First-principles data

Crystal	Space group	Case	Theory	Remark	¹⁴N HFC principal value Aii (lowest in magnitude) [MHz]	Intermediate-magnitude principal value of the ¹⁴N hyperfine tensor [MHz]	A(¹⁴N) principal value (largest in magnitude) [MHz]	Core-polarization correction to the ¹⁴N Fermi-contact hyperfine coupling [MHz]
4H-SiC	P63mc, No. 186	nitrogen replacing carbon paired with magnesium replacing silicon, 4H polytype, charge 0, spin 1/2, on the hexagonal site of C and the quasi-cubic site of Si, about C1 symmetry, nucleus: N with 3 Si at 1.82 to 1.83 Å and 1 Mg at 2.07 Å, part of the defect, 3.48 Å from the atom with the most spin	HSE06	-	-0.58	-0.59	1.12	-0.46
anatase TiO2	I41/amd	N on O's site next to N on O's site, charge +1, spin 1/2, about Cs symmetry, nucleus: N with 1 N at 1.31 Å and 3 Ti at 2.05 to 2.23 Å, part of the defect and with the most spin	HSE06	this charge is never the stable one	-6.97	-8.54	48.6	-19.2